Computed values

crystal  symmetry  functional  energy relative to the ordered Immm structure [meV atom⁻¹]  hole effective mass (harmonic mean over directions) [mₑ]
monoclinic CdCa₂O₃  C2/m  PBEsol  0.797  1.335